| compound | symmetry | method | result |
|---|---|---|---|
| Ag3PSe4 | P-43n | r²SCAN | Bader volume averaged over Ag sites 22.8 Å^3; Bader volume averaged over P sites 15.0 Å^3; Bader volume averaged over Se sites 27.0 Å^3 |
| Mg6Ag3Ga | P21/m | r²SCAN | Bader volume averaged over Mg sites 7.3 Å^3; Bader volume averaged over Ag sites 35.3 Å^3; Bader volume averaged over Ga sites 38.2 Å^3 |
| FeZn3 | P63/mmc | r²SCAN | Bader volume averaged over Fe sites 12.8 Å^3; Bader volume averaged over Zn sites 13.2 Å^3 |
| ordered Mg3In0.5Ga1.5 | P21/m | r²SCAN | Bader volume averaged over Mg sites 8.4 Å^3; Bader volume averaged over In sites 43.6 Å^3; Bader volume averaged over Ga sites 35.6 Å^3 |